Calculated properties

Calculations on the reaction O-H* + MoCl5 → O-MoCl4* + HCl on α-cristobalite SiO₂(101) with 4.9 Q³ silanols per nm² (1.63 nm² cell) with r2SCAN+rVV10 (remark: this method missed its lab check on barriers; a higher saddle may lie on the way) yield an ETS relative to the separated reactants of -0.99 eV.